Calculations on Mo2Si2O7 (P2_1/c, no. 14) with r²SCAN+U yield a maximum local magnetic moment of 1.76 μB, a net magnetization of 0.00 T and a lowest energy among non-FM spin configurations, referenced to FM of -4 meV per magnetic atom.
Calculations on WNb5CrO4 (P4/mmm, no. 123) with r2SCAN yield a computed E_g of 0.0 eV.
Calculations on As2TeS2 (P4/mbm, no. 127) with r²SCAN+rVV10 yield a mass per unit volume of 4.72 g/cc, a formation energy with respect to competing phases of 111 meV/atom, an atomization energy per atom of 2.98 eV atom⁻¹ and a density of states at the Fermi energy of 0.25 per eV per atom.
Calculations on Sn2Pd13Co2Hf3 (C2/m, no. 12) with PBEsol (remark: the magnetic order is undecided) yield a maximum local magnetic moment of 0.96 μB, a net magnetization of 0.06 T, a magnitude of the spin polarization at the Fermi level of 65 % and a lowest energy among non-FM spin configurations, referenced to FM of 3 meV per magnetic atom.
With r²SCAN+rVV10, we obtain for ScFeSe3 (P3m1, no. 156) a maximum local magnetic moment of 3.46 μB, a net magnetization of 0.00 T and a lowest energy among non-FM spin configurations, referenced to FM of -345 meV per magnetic atom.
Calculations on ZnRb2Sb2Te5 (C2/m, no. 12) with HSEsol yield a computed direct band gap of 1.17 eV, a computed band gap with SOC of 0.80 eV, a mass per unit volume of 5.22 g/cc and a formation energy with respect to competing phases of 11 meV/atom.
Calculations on CaIrO3-type ferric oxide with r²SCAN+U yield a net magnetisation per magnetic atom with non-collinear spins allowed of 0.00 μB.
Calculations on CoNi3O4 (R-3m, no. 166) with HSE06 yield a maximum local magnetic moment of 2.59 μB, a net magnetization of 0.00 T and a lowest energy among non-FM spin configurations, referenced to FM of -94 meV per magnetic atom.
With r2SCAN, we obtain for SnMn3Ti3Ge2 (P-62m, no. 189) a computed E_g of 0.0 eV.
With r2SCAN, we obtain for a (001)-oriented surface of GaNi6Co (P4/mmm, no. 123) a surface energy of 2.1 J/m².
With r²SCAN+rVV10, we obtain for Cs2S (P63/mmc) a mass per unit volume of 3.75 g/cc, a formation energy with respect to competing phases of 199 meV/atom and an atomization energy per atom of 2.62 eV atom⁻¹. In experiments on Cs2S (Pnma), the density is 4.19 g/cm³ (direct density measurement) and the cohesive energy is 188.6 kcal/mol (experimental atomization energy per formula unit).
With r2SCAN, we obtain for MnMoSi (Pnma, no. 62) an atomic volume of 14 Å3/atom.